Compound; Space group; System; Functional; Remark; Result
gas-phase electron-impact dissociative ionization e + V(O)H → VO⁺ + H + 2e; -; -; r2SCAN-D4//ωB97X-D3(BJ); not checked against measurements; thermochemical onset at 0 K 10.00 eV
antipolar Pbca phase of ZrO2 with 3.12% cation-site La and 1.56% anion-site F substitution; -; cell and ions relaxed to zero stress, single Zr31LaO63F SQS cell; LDA; not checked against measurements; energy relative to the polar o-phase (Pca2_1) -12.7 meV per formula unit
bixbyite In2O3; Ia-3; Sn on In's site next to a vacancy of In, charge -1, spin 1/2, on the In site with 6 O at a mean 2.18 Å and the In site with 6 O at a mean 2.19 Å, about C1 symmetry; DD-PBE0 on HSE06 geometries; this charge is never the stable one; "total spin population on the In atoms -0.02 electrons; total spin population on the O atoms 1.02 electrons; total spin population on the Sn atoms 0.00 electrons"
Sb-doped monoclinic Hf0.5Zr0.5O2 (P21/c) with Sb on 12.5% of cation sites and charge-compensating vacancies on 3.12% of O sites; -; cell and ions relaxed to zero stress, single Hf14Zr14Sb4O62 SQS cell; LDA; not checked against measurements; average high-frequency dielectric constant ε_∞ 5.44
isolated slab with 4 metal-atom layers built from bulk ferroelectric Pca21 HfO2 in the (111) orientation; -; bulk polarization along c, pristine surfaces; r2SCAN+rVV10; "not checked against measurements; includes the effect of the field from its faces' net charge"; "surface excess stress per side of the slab, parallel to the 7.11 Å cell axis (negative if compressive) 3.47 N/m; surface excess stress per side of the slab, at right angles to the 7.11 Å cell axis (negative if compressive) 3.27 N/m; excess shear stress abs(σ_12) per slab surface (axis 1 along the 7.11 Å lattice vector) 0.14 N/m"
Si dangling bond (backed by two Si and one O) with As in place of the Si near the interface of HfO2/SiO2 on Si(001); -; 0.6 Å beneath the top (001) surface of Si in contact with SiO2, interface 1; HSE06; "one site in one model; this method missed its lab check"; A_iso(75As) of the atom with the highest spin population, q = -1 27.6 MHz
gaseous MoCpCl2; -; name: dichloro(cyclopentadienyl)molybdenum; ωB97X-D3(BJ); -; "Hirshfeld atomic charge of Mo 0.51 e; sum of Hirshfeld atomic charges over the C5H5 ligand 0.09 e; net charge on each Cl atom from Hirshfeld population analysis -0.30 e; Hirshfeld spin on Mo 2.46; Hirshfeld spin on Cp 0.22; Hirshfeld spin population per Cl atom 0.16"
formation of the Br⁺ fragment ion from gaseous MnBr(CO)2⁺ by neutral loss of Mn(CO)2; -; -; ωB97M-V//ωB97X-D3(BJ); not checked against measurements; reaction energy for dissociation at 0 K 8.67 eV
amorphous In-Ga mixed oxide with a molar In-to-Ga ratio of 1:1; -; "In atom (bonded to 5 O; 3.65 Å from the defect) at an O vacancy (charge +2; the missing O was bonded to 1 In and 2 Ga; nearest metals In at 2.1 Å, Ga at 2.2 Å, Ga at 2.3 Å, Ga at 2.7 Å and Ga at 3.2 Å)"; r²SCAN; "such values missed their lab check, which had only other elements; a learned potential made the glass; includes a lasting rearrangement of the glass"; "quadrupole coupling constant C_Q of ¹¹⁵In 145 MHz; η (EFG) 0.71"
Al-substituted polar orthorhombic Hf0.5Zr0.5O2 with Al on 6.25% of cation sites and 1.56% of the O sites vacant to compensate it; -; film orientation (111), biaxial strain -1%, one Hf15Zr15Al2O63 SQS, switching path: uniform, via tetragonal; r2SCAN+rVV10; "this method missed its lab check; the tetragonal structure is distorted; real films switch at far lower fields"; "forward intrinsic coercive field (maximum-slope estimate from the switching path) 13.1 MV/cm; theoretical intrinsic coercivity from the steepest slope of the polarization-reversal path, backward 4.7 MV/cm"
bare W(110) slab; -; "tetrakis(dimethylamido)hafnium adsorbed on a full inhibitor layer of 1,3-diisopropylimidazol-2-ylidene (bound by IiPr → C9H15N2* + ½ H2; 1.3 per nm²), less one molecule per cell,, 1.48 nm² supercell"; transition-state theory on rev-vdW-DF2//r2SCAN+rVV10; "not checked against measurements; its electronic state is in doubt; with estimated vibrations"; "k_B T² d ln k_des/dT for molecular desorption at 250 °C 2.45 eV; log10 of the rate coefficient for molecular desorption in s⁻¹ at 150 °C -5.5; log10 of the rate coefficient for molecular desorption in s⁻¹ at 250 °C 0.1; log10 of the rate coefficient for molecular desorption in s⁻¹ at 350 °C 3.9"
PdAl; P2_13; Pd-rich by 0.2 at.%; PBEsol + transition-state theory with r2SCAN vibrations; the same calculation in r2SCAN missed its lab check on diffusion in compounds; "-d ln D/d(1/k_BT) at 300 °C, D being the net-transport (not tracer) diffusivity of Al 2.17 eV; base-10 logarithm of the net-transport diffusion coefficient of aluminum, as distinct from its tracer value, in cm²/s at 100 °C -31.9; base-10 logarithm of the net-transport diffusion coefficient of aluminum, as distinct from its tracer value, in cm²/s at 300 °C -21.7; base-10 logarithm of the net-transport diffusion coefficient of aluminum, as distinct from its tracer value, in cm²/s at 400 °C -18.9"
Ba3Pb5; Cmcm; structure optimized with r2SCAN, axes chosen so that c > a > b; LAK + Boltzmann transport with a constant mean free path; the same calculation in r2SCAN missed its lab check; "initial slope dρ_H/dB of the ordinary Hall resistivity for B ∥ a at 295 K (negative if electron-like) 2.56 ×10⁻¹⁰ m³/C; ordinary R_H (B ∥ b, B → 0, 295 K) 7.41 ×10⁻¹⁰ m³/C; 295 K low-field ordinary Hall coefficient (B along c, electrons negative, holes positive) -5.45 ×10⁻¹⁰ m³/C; ordinary R_H at 295 K (low-field limit, directional average, negative if electron-like) 1.51 ×10⁻¹⁰ m³/C"
low-density amorphous InGaZnO4 (4.75 g/cm³); -; "In atom (bonded to 5 O; 2.83 Å from the defect) at interstitial H (charge +1; as a hydroxyl; nearest metals Ga at 2.5 Å, In at 2.8 Å, In at 2.9 Å, In at 3.0 Å and In at 3.0 Å)"; HSE06 on r2SCAN geometries; "such values missed their lab check, which had only other elements; a learned potential made the glass; includes a lasting rearrangement of the glass"; quadrupole coupling constant C_Q of ¹¹⁵In 467 MHz
a-SiO2 with 4.1 OH/nm²; -; "reaction O-H* + (O)2Hf(C5H5)(NMe2)* → (O)3Hf(C5H5)* + HNMe2 (later ligand exchange; following O-H* + HfCp(NMe2)3 → O-Hf(C5H5)(NMe2)2* + HNMe2 and then O-H* + O-Hf(C5H5)(NMe2)2* → (O)2Hf(C5H5)(NMe2)* + HNMe2; the grafted Hf is bonded to two O of the surface), 1.45 nm² surface cell"; RPBE//r2SCAN+rVV10; "r2SCAN+rVV10 missed its lab check on barriers; a lower path may exist; may be largely strain; one patch of a glass that a learned potential made"; "forward activation energy 3.57 eV; reverse barrier from the adsorbed products 3.95 eV"
4H-silicon carbide; -; Mg on the Si site (Mg_Si), 4H polytype, charge 0, spin 1, on the quasi-cubic site of Si, about Cs symmetry, nucleus: C with 4 Si at 1.88 to 1.90 Å, 5.47 Å from the atom with the most spin, mean of 2 alike; HSE06; -; "¹³C Fermi contact term a 4.39 MHz; b(¹³C) (where A∥ = a + 2b) 4.53 MHz; integrated spin magnetization in the atom's Voronoi volume 0.079 electrons; l = 0 projected spin population in the atom's PAW sphere 0.003 electrons; p-projected spin magnetization within the atom's PAW sphere 0.050 electrons"
Ca-substituted polar orthorhombic HfO2 with Ca on 3.12% of cation sites and 1.56% of the O sites vacant to compensate it; -; Hf31CaO63 SQS (one configuration), (111) film strained biaxially by 0%, collective polarization reversal, anions crossing the cation planes, Pbcm-mediated; LDA; not checked against measurements; "transition-state energy for polarization switching, relative to the initial polar state 163.7 meV per formula unit; energy difference between the reversed and initial states at fixed dopant positions -0.1 meV per formula unit; ½ΔP on switching, c-axis component 66.1 μC/cm2"
Al3Zr; Pm-3m; Al on Zr's site paired with one Zr vacancy; r²SCAN; not checked against measurements; binding energy (positive means attraction) for Zr vacancy and Al on Zr's site -0.07 eV
magnesium-doped wurtzite ZnO, 50% of cation sites, column-ordered along the c direction; -; Zn24Mg24O48 cell at zero stress, most favorable ferroelectric switching path found without constraints in 48 formula units; HSE06 on r2SCAN+rVV10 geometries; -; theoretical energy gap (at the transition state) 3.72 eV
HfZrO4 (HZO); P-1; Fe interstitial defect (Fe_i), alloy with ordered site occupancies, growth conditions best suited to forming the defect, μ_Fe − μ_Fe(elemental) = 0 eV; r2SCAN with HSE06 band edges; "a lower state may be missing; not checked against measurements"; defect formation energy at mid-gap 1.83 eV
Si on Al's site in a stack of amorphous Al2O3 between TaN(001) electrodes with 4.8 more O per nm²; -; 2.9 Å from the electrode's outer plane at interface 1, at a site bonded to 4 O, 8.0×10¹³ per cm²; r²SCAN; "one site in one model; includes a wider rearrangement of the stack; only its sign was checked against measurements"; shift of the metal/oxide barrier for electrons (positive toward higher effective work function) -0.33 eV
the reaction CH3OH* → CH3O* + H* on Mo(110) precovered with 2.3 (Cp) per nm²; -; 1.75 nm² cell; harmonic transition-state theory on rev-vdW-DF2; "this method missed its lab check on clean surfaces' barriers; the barrier may be too high, as the path starts above the reactants' lowest state"; "log10 of the rate constant of the forward reaction in s⁻¹ at 200 °C 10.4; log10 of the rate constant of the forward reaction in s⁻¹ at 300 °C 10.9; log10 of the rate constant of the forward reaction in s⁻¹ at 400 °C 11.3; log10(k_rev/s⁻¹) at 300 °C, per site at unit coverages -3.2"
gaseous RhF; -; -; r2SCAN-D4//PBE0-D3(BJ); "spin-orbit coupling is treated only roughly; the program warned about an electronic state"; energy of the broken-symmetry singlet relative to the triplet 26.8 kJ mol⁻¹
shandite-type Rh3In2S2; -; at the r2SCAN equilibrium geometry; HSE06 + Boltzmann transport with a constant mean free path; the same calculation in r2SCAN missed its lab check; "apparent carrier concentration from the magnitude of the mean Hall coefficient at 295 K 1.16 ×10²² cm⁻³; Hall mobility μ_H at 295 K per nanometer of mean free path 2.57 cm²/Vs"
anion dissociation (WOCl4(OH2)⁻ → WCl4(OH2) + O⁻, gas phase); -; -; ωB97M-V//ωB97X-D3(BJ); not checked against measurements; reaction energy for dissociation at 0 K 7.91 eV
rock salt GaN with Be on 8.33% of the cation sites and O on 8.33% of the anion sites; -; stress-free, one quasi-random Ga44Be4N44O4 cell; PBEsol; the same calculation in r2SCAN+rVV10 missed its lab check; E − E_wz 802.4 meV per formula unit
Al-substituted polar orthorhombic ZrO2 with Al on 6.25% of cation sites and 1.56% of the O sites vacant to compensate it; -; cell and ions relaxed to zero stress, single Zr30Al2O63 SQS cell; r2SCAN+rVV10; -; "volume per cation site 33.60 Å3; average anion off-centering along the polar direction, relative to the fluorite sites 0.223 Å"
InAl7N8; Cm; Mg on the In site (Mg_In), atomically ordered alloy; r2SCAN with HSE06 band edges + a polaron self-interaction correction; "the host's gap may be too narrow; this method missed its lab check"; "E(0/-) - E_VBM 1.01 eV; E_CBM - E(0/-) 3.52 eV"
the gas-phase dissociative electron attachment e⁻ + V(NH2)2 → V(NH2) + NH2⁻; -; -; PBE0-D3(BJ)//ωB97X-D3(BJ); not checked against measurements; thermochemical onset at 0 K 3.05 eV
CuCl2(001); -; reaction Cu* + 2 Cl* + 2 THF(g) → Cu vacancy + CuCl2(THF)2(g) at a top Cu atom (originally bonded to 4 Cl), 1.67 nm² cell; RPBE//r2SCAN+rVV10; "not checked against measurements; a lower magnetic state may exist; its electronic state is in doubt"; net reaction energy per atom removed 0.91 eV
SiICH2CHCH2_ad → SiCH2CHCH2_ad + I_ad on PtSi (011) (Si-terminated, axes b < a < c); -; -; optB88-vdW//rev-vdW-DF2; the same calculation in rev-vdW-DF2 missed its lab check; forward activation barrier from the adsorbed reactant 0.46 eV
amorphous In-Ga-Zn oxide (In:Ga:Zn = 2:1:1); -; "O atom (bonded to 2 In, 1 Ga and 1 Zn; 3.67 Å from the defect) at interstitial H (charge +1; as a hydroxyl; nearest metals In at 2.4 Å, In at 2.5 Å, Ga at 2.6 Å, In at 2.8 Å and In at 3.0 Å)"; r²SCAN; "not checked against measurements; a learned potential made the glass; without the cell's charged background, about 0.2 eV higher per unit of positive charge; with the core hole its sign may differ"; "O 1s binding energy shift in the initial-state approximation, relative to the O mean in the pristine film 0.48 eV; O 1s binding energy shift without final-state effects, relative to the same atom in the absence of the defect 0.07 eV"